According to mBEEF, 2H-tantalum disulphide (space group P6₃/mmc) has a mean density of states in a window of roughly ±0.2 eV centred on E_F of 0.777 states/eV per atom. At the GGA-PBEsol level, Zr₂AuGa₃ (space group R3̄m) ((112̄0) plane strained biaxially by +1.2%) shows a mean density of states in a window of roughly ±0.2 eV centred on E_F of 0.524 states/eV per atom, a strain energy E_s of 3.867 meV atom⁻¹ and a mean in-plane stress (negative in compression) of 3.075 GPa.